Simulation summary

(20-1)-oriented V5C2 surface in C2/c, no. 15 / r²SCAN / work function Φ 4.31 eV
ScMnPt2 in Pmmm, no. 47 / r²SCAN / bulk modulus 158 GPa